Simulation summary

According to DFT (r2SCAN), Lu12Y11AgO24(O2)12 in Cm has a ρ of 7.30 g/cc, an energy above the convex hull of competing phases of 41 meV per atom and a cohesion energy of 6.34 eV per atom.